{"formula": "zinc blende AlN with B on 16.7% of the cation sites and Lu on 16.7% of the cation sites", "case": "stress-free, one quasi-random Al32B8Lu8N48 cell", "xc": "HSE06 on r2SCAN+rVV10 geometries", "remark": "not checked against measurements", "valence band offset relative to the wurtzite phase (anion-aligned) [eV]": 0.11, "ΔE_c relative to wurtzite (anion-aligned) [eV]": -0.84}
{"formula": "GaN in the flat-layer P6_3/mmc-type hexagonal structure (planarity imposed), with Li on 8.33% and P on 8.33% of cation sites", "case": "fully relaxed Ga40Li4P4N48 supercell, one special quasi-random structure", "xc": "HSE06 on r2SCAN+rVV10 geometries", "remark": "not checked against measurements", "valence band offset relative to the wurtzite phase (anion-aligned) [eV]": 0.02, "ΔE_c relative to wurtzite (anion-aligned) [eV]": 0.23}
{"formula": "layered hexagonal (held flat) AlN with P on 2.08% of the anion sites", "case": "stress-free, Al48PN47 cell", "xc": "HSE06 on r2SCAN+rVV10 geometries", "remark": "not checked against measurements", "valence band offset relative to the wurtzite phase (anion-aligned) [eV]": 0.68, "ΔE_c relative to wurtzite (anion-aligned) [eV]": 0.31}
{"formula": "cubic zinc-blende GaN with 12.5% of the cations substituted by Sr and 12.5% by Hf", "case": "fully relaxed Ga36Sr6Hf6N48 supercell, one special quasi-random structure", "xc": "HSE06 on r2SCAN+rVV10 geometries", "remark": "not checked against measurements", "valence band offset relative to the wurtzite phase (anion-aligned) [eV]": -0.22, "ΔE_c relative to wurtzite (anion-aligned) [eV]": -0.10}
{"formula": "GaN in the flat-layer P6_3/mmc-type hexagonal structure (planarity imposed), with Ca on 25% and Ge on 25% of cation sites", "case": "fully relaxed Ga24Ca12Ge12N48 supercell, one special quasi-random structure", "xc": "HSE06 on r2SCAN+rVV10 geometries", "remark": "not checked against measurements", "valence band offset relative to the wurtzite phase (anion-aligned) [eV]": 0.21, "ΔE_c relative to wurtzite (anion-aligned) [eV]": -0.08}
{"formula": "cubic zinc-blende AlN with 4.17% of the cations substituted by Li and 4.17% by Ta", "case": "fully relaxed Al44Li2Ta2N48 supercell, one special quasi-random structure", "xc": "HSE06 on r2SCAN+rVV10 geometries", "remark": "not checked against measurements", "valence band offset relative to the wurtzite phase (anion-aligned) [eV]": 1.23, "ΔE_c relative to wurtzite (anion-aligned) [eV]": -0.61}
{"formula": "Ga-doped rocksalt Zn0.67Mg0.33O with Ga on 8.33% of cation sites and charge-compensating cation vacancies on 4.17%", "case": "fully relaxed Zn26Mg16Ga4O48 supercell, one special quasi-random structure", "xc": "HSE06 on r2SCAN+rVV10 geometries", "remark": "not checked against measurements", "valence band offset relative to the wurtzite phase (anion-aligned) [eV]": -0.20, "ΔE_c relative to wurtzite (anion-aligned) [eV]": 0.60}
{"formula": "zinc blende GaN with Sr on 4.17% of the cation sites and Hf on 4.17% of the cation sites", "case": "stress-free, one quasi-random Ga44Sr2Hf2N48 cell", "xc": "HSE06 on r2SCAN+rVV10 geometries", "remark": "not checked against measurements", "valence band offset relative to the wurtzite phase (anion-aligned) [eV]": 0.43, "ΔE_c relative to wurtzite (anion-aligned) [eV]": -0.17}